We ran dielectric-dependent PBE0 on amorphous Y2O3 on Si3Ge (remark: a learned potential made the glass; this method failed its lab check) and found that its computed band-gap energy of the gate insulator is 5.463 eV.
We ran dielectric-dependent PBE0 on 4H-SiC covered by amorphous Nb0.8Si0.2O2.4 (remark: a learned potential made the glass) and found that its computed band-gap energy of the gate insulator is 5.695 eV.
We ran dielectric-dependent PBE0 on 4H-SiC covered by amorphous Ta0.7Lu0.3O2.2 (remark: a learned potential made the glass) and found that its computed band-gap energy of the gate insulator is 5.658 eV.
When GaN covered by amorphous Al0.9Hf0.1O1.33N0.15 is calculated with dielectric-dependent PBE0 (remark: a learned potential made the glass), the computed band-gap energy of the gate insulator is 6.415 eV.
When GaN covered by amorphous Hf0.8Zr0.2O2 is calculated with dielectric-dependent PBE0 (remark: a learned potential made the glass), the computed band-gap energy of the gate insulator is 6.065 eV.
When 4H-SiC covered by amorphous LaNbO4 is calculated with dielectric-dependent PBE0 (remark: a learned potential made the glass), the computed band-gap energy of the gate insulator is 5.361 eV.
When amorphous AlLuO3 on GaSb is calculated with dielectric-dependent PBE0 (remark: a learned potential made the glass; this method failed its lab check), the computed band-gap energy of the gate insulator is 6.397 eV.
We ran dielectric-dependent PBE0 on 4H-SiC covered by amorphous Si0.7Al0.3O1.85 (remark: a learned potential made the glass) and found that its computed band-gap energy of the gate insulator is 8.938 eV.
We ran dielectric-dependent PBE0 on GaP covered by amorphous Zr0.7Ti0.3O2 (remark: a learned potential made the glass; this method failed its lab check) and found that its computed band-gap energy of the gate insulator is 4.976 eV.
When GaN covered by amorphous In2Si2O7 is calculated with dielectric-dependent PBE0 (remark: a learned potential made the glass), the computed band-gap energy of the gate insulator is 5.195 eV.
When GaN covered by amorphous Hf0.5Sc0.5O1.27N0.32 is calculated with dielectric-dependent PBE0 (remark: a learned potential made the glass), the computed band-gap energy of the gate insulator is 4.716 eV.
When 4H-SiC covered by amorphous Ba0.6Al0.4O1.2 is calculated with dielectric-dependent PBE0 (remark: a learned potential made the glass), the computed band-gap energy of the gate insulator is 5.357 eV.
We ran dielectric-dependent PBE0 on GaN covered by amorphous Si0.9Nd0.1O1.95 (remark: a learned potential made the glass; 4f levels left out) and found that its computed band-gap energy of the gate insulator is 8.704 eV.
We ran dielectric-dependent PBE0 on 4H-SiC covered by amorphous Zr0.7Ti0.3O1.45N0.36 (remark: a learned potential made the glass) and found that its computed band-gap energy of the gate insulator is 3.907 eV.
When GaN covered by amorphous B0.5Hf0.5O1.07N0.46 is calculated with dielectric-dependent PBE0 (remark: a learned potential made the glass), the computed band-gap energy of the gate insulator is 5.347 eV.
We ran dielectric-dependent PBE0 on amorphous Zn0.6Sc0.4O1.2 on SiGe3 (remark: a learned potential made the glass; this method failed its lab check) and found that its computed band-gap energy of the gate insulator is 4.378 eV.